Calculations on the reaction Ru(tmm)(CO)3 → C7H5O3Ru* + H* (by C-H scission; Ru(tmm)(CO)3 = tricarbonyl(trimethylenemethane)ruthenium) at a full inhibitor layer of butanal (bound by butanal → C4H7O* + ½ H2; 4.0 per nm²) on bare W(110) (1.48 nm² cell) with r²SCAN+rVV10 (remark: an unconfirmed saddle; the inhibitors move aside, over an unknown barrier) yield a Bader partial charge on the reacting C atom in the transition-state structure of -0.59 e and a Bader partial charge on the reacting H atom in the transition-state structure of -0.17 e.

With hybrid DFT (HSE06), we obtain for oxygen vacancy near the a-HfO2/a-SiO2 interface (0.8 Å into the amorphous SiO2 from interface 1, total charge +2, reaction: H in the O vacancy + H on a nearby anion → the vacancy + H2) (remark: one path at one site in one model; an end point may not be fully relaxed; may include a change elsewhere in the stack; more than one step, with one saddle converged; the products have a lower arrangement; not checked against measurements) an activation energy for the reverse reaction, E_a,r of 1.07 eV.

With ωB97M-V//ωB97X-D3(BJ), we obtain for gaseous SiCl2(CO) (name: carbonyldichlorosilicon) (remark: not checked against measurements) a vertical ionisation energy (VIE) of 9.62 eV, an adiabatic ionization energy of 8.83 eV, a VEA of 0.30 eV, an adiabatic electron affinity E_ea of 1.27 eV and an anion vertical detachment energy of 1.93 eV.

Calculations on the B-vacancy pair (B_Si–Va_O) in alpha-quartz SiO2 (space group P3221) (charge +1, C1 symmetry, local vibrational mode: the highest of 4, mainly a stretch of O-B) with DFT (r2SCAN) (remark: its lab check passed, but had no case like this) yield an isotopic shift Δν in the harmonic approximation (¹⁰B relative to ¹¹B at the B atom of the defect) of 35.0 cm-1 and a ¹⁶O → ¹⁸O isotope shift of the harmonic frequency for an O atom 1.36 Å from the defect B atom of -25.0 cm-1.

With HSE06 on r²SCAN+rVV10 geometries, we obtain for rock salt Al0.83Sc0.17N with Gd on 8.33% of the cation sites (stress-free, one quasi-random Al36Sc8Gd4N48 cell) (remark: this method missed its lab check; 4f levels left out) a calculated bandgap energy (counting any defect levels) of 2.5 eV.

Calculations on the gas-phase reaction WOI3 → WOI2 + I with ωB97M-V//PBE0-D3(BJ) (remark: not checked against measurements) yield a molar enthalpy of reaction at 298 K of 217.6 kJ/mol.

Calculations on the second intermediate in the aqueous cleavage of the Hf-O bond of Hf(OH)3-OTi(OH)3 (a cluster model of doped or mixed HfO2) by H2O2 (keeping its O-O bond) (3 further explicit waters, etchant at 1 mol/L, a path on which the metal first binds the new group; at this point: with the bond whole and a new group other than water on the metal) with ωB97M-V/SMD//B3LYP-D4 yield a bond order (Wiberg) of the Hf–O linkage to the departing fragment of 0.39, a q_IAO(central Hf) of 1.70 e and a q_IAO(leaving O) of -0.79 e.

Calculations on a Ga atom (bonded to 5 O at 1.86 to 2.03 Å) in a-InGaZnO (In:Ga:Zn = 2:1:1) (defect-free, quenched sample 4) with LAK on r²SCAN geometries (remark: such values missed their lab check; a learned potential made the glass) yield a ⁷¹Ga quadrupolar coupling constant C_Q of -6.4 MHz.

Calculations on H out-diffusion at the Si-terminated tetragonal MoSi2(112) surface (1.2 H atoms/nm², from its most stable site 2.15 to 4.3 Å deep to that up to 2.15 Å deep, no tunneling) with rev-vdW-DF2 + harmonic transition-state theory (remark: not checked against measurements) yield a decimal logarithm of the rate constant k in reciprocal seconds at 200 °C of 12.6, a decimal logarithm of the rate constant k in reciprocal seconds at 300 °C of 12.7 and a decimal logarithm of the rate constant k in reciprocal seconds at 400 °C of 12.8.

With harmonic transition-state theory on optB88-vdW//rev-vdW-DF2, we obtain for the dissociation step *Al(C2H5)F → *AlF + *C2H5 on the (110) facet of IrAl terminated by both Al and Ir (remark: the same calculation in rev-vdW-DF2 missed its lab check on barriers) a log10 k_f(200 °C) in s⁻¹ of 3.9, a log10 k_f(300 °C) in s⁻¹ of 5.4, a log10 k_f(400 °C) in s⁻¹ of 6.5 and a base-10 logarithm of the per-site reverse rate constant in s⁻¹ at 300 °C and unit coverages of 5.8.

Calculations on CoI* → Co* + I* on Si-terminated CoSi2(111) with rev-vdW-DF2 (remark: this method missed its lab check) yield an intrinsic activation energy of the surface step, from the adsorbed reactant of 0.34 eV.

Calculations on the gas-phase reaction NiCl2 → NiCl + Cl with ωB97M-V//PBE0-D3(BJ) yield a bond dissociation energy at 298 K (as an enthalpy) of 360.4 kJ/mol, a ΔG_r at 298 K and 1 bar of 324 kJ/mol, a ΔG_r at 500 K and 1 bar of 297 kJ/mol and a ΔG_r at 700 K and 1 bar of 271 kJ/mol.

Calculations on the reaction OH* + BuSH → SBu* + H2O (BuSH = butanethiol) on (3 OH + 1 H2O) per 4 top Ga atoms on GaN(0001) (1.05 nm² cell, gas at 10 Pa) with transition-state theory on optB88-vdW//r²SCAN+rVV10 (remark: r2SCAN+rVV10 missed its lab check on sticking probabilities; a lower path may exist; other bonds change too; the polar slab has an unscreened field; the slab has a lower form) yield an E_a(from adsorbed state, 250 °C) in the Arrhenius rate law of 1.15 eV, a log10 of the first-order rate constant for reaction of the adsorbed species, in s⁻¹, at 250 °C of -0.5, a log10 of the reverse rate constant in s⁻¹ at 250 °C of 1.7 and a log10 of the fraction of impinging molecules that react at 250 °C of -11.7.

With r²SCAN-D4//ωB97X-D3(BJ), we obtain for gaseous cyclopentanone (remark: this method's mean absolute error is over its lab check's limit) a vertical ionisation energy (VIE) of 8.99 eV.

Calculations on the third transition state in the aqueous cleavage of the Si-Si bond of SiH2(SiH3)-SiH3 (a cluster model of silicon) by F⁻ (3 further explicit waters, etchant at 1 mol/L, associative path; at this point: Si-O forms and H transfer) with ωB97M-V/SMD//B3LYP-D4 yield a q_IAO(central Si) of 0.89 e, a q_IAO(leaving Si) of -0.07 e and a forming-bond Si–O Wiberg index of 0.30.

Calculations on the aqueous half-reaction [Ti(H2O)7]⁴⁺ + e⁻ ⇌ [Ti(H2O)6]³⁺ + H2O with LC-ωPBE-D3(BJ)/SMD//B3LYP-D4 with no outer waters and a literature proton hydration energy (remark: the same calculation in ωB97M-V/SMD missed its lab check; the method's mean absolute error on like measurements is 0.44 V) yield a standard reduction potential on the SHE scale of 2.57 V.

With r²SCAN+rVV10, we obtain for a structurally rearranged OH-functionalized amorphous InGaZnO4 surface following OH-to-F ligand exchange at 5.2 nm⁻² (1.16 nm² cell) (remark: from a provisional projection; one patch of a glass that a learned potential made) an initial-state average ICOHP of the back bonds to O left unbroken, for surface Ga that gains 1 added F neighbours of -5.75 eV and a final-state average ICOHP of the unbroken back bonds to O of surface Ga atoms having 1 added F neighbours of -5.81 eV.

Calculations on the intermediate in the aqueous oxidation of the Si-Si bond of Si(SiH3)(OH)2-SiH3 (a cluster model of silicon) by H2O2 with HF (3 further explicit waters, etchant at 1 mol/L, its parts already together, multistep oxidation; at this point: adduct) with B3LYP-D4/C-PCM yield a length of the Si–Si bond to the leaving group of 2.373 Å.

Calculations on the gas-phase reaction SH2 → S + H2 with ωB97M-V//PBE0-D3(BJ) (remark: not checked against measurements) yield a reaction enthalpy change, ΔH_rxn (298 K) of 308.5 kJ/mol, a ΔG_r at 298 K and 1 bar of 281 kJ/mol, a ΔG_r at 500 K and 1 bar of 261 kJ/mol and a ΔG_r at 700 K and 1 bar of 241 kJ/mol.

With optB88-vdW//r²SCAN+rVV10, we obtain for the reaction N-H* + Mo(MeCp)(CO)2(NO) → N-Mo(CO)2(NO)* + MeCpH (Mo(MeCp)(CO)2(NO) = dicarbonyl(methylcyclopentadienyl)(nitrosyl)molybdenum) at a full inhibitor layer of acetylacetone (enol) (bound by Hacac + NH2* → C5H7O2* + NH3; 3.4 per nm²), less one molecule per cell, on a-Si3N4 with an areal density of 4.3 per nm² for NH2 and 4.3 per nm² for NH (1.16 nm² cell) (remark: not checked against measurements; its edge-sharing tetrahedra may be unusually reactive; one patch of a glass that a learned potential made; the separated products may be too high; the slab has a lower form) a ΔE, separated reactants → separated products of 1.79 eV.

Calculations on a vacancy of C next to a vacancy of C in 4H-SiC (space group P63mc) (4H polytype, charge +1, spin 1/2, on the hexagonal site of C and the quasi-cubic site of C, about Cs symmetry, nucleus: C with 4 Si at 1.87 to 1.90 Å, 1.88 Å from the atom with the most spin, mean of 2 alike) with r²SCAN on HSE06 geometries yield a spin density integrated over the atom's Voronoi cell of 0.017 electrons.

With a collision-limit estimate on ωB97M-V//PBE0-D3(BJ), we obtain for the gas-phase reaction WCl(OH)5 → W(OH)5 + Cl (remark: not checked against measurements) a common logarithm of an upper bound on the high-pressure-limit rate constant in s⁻¹ at 200 °C of -12.4, a common logarithm of an upper bound on the high-pressure-limit rate constant in s⁻¹ at 300 °C of -7.3 and a common logarithm of an upper bound on the high-pressure-limit rate constant in s⁻¹ at 400 °C of -3.7.

With DFT (r2SCAN), we obtain for interstitial Co in zinc-blende AlP (space group F-43m) (remark: a lower state may be missing) a μ_Co in the PAW sphere at defect charge state q = 0 of 1.06 μB.

With RPBE//rev-vdW-DF2, we obtain for an adsorbed layer of CN on Si-terminated Mo5Si3(110) (1.01 nm² cell) (remark: not checked against measurements; the surface itself rearranges; at best metastable in rev-vdW-DF2; lies above a mixture of thinner and denser layers in rev-vdW-DF2) a Ē_f per adsorbate (θ = 11.9 nm⁻², zero of energy: CH4(g), NH3(g), H2(g)) of 3.54 eV.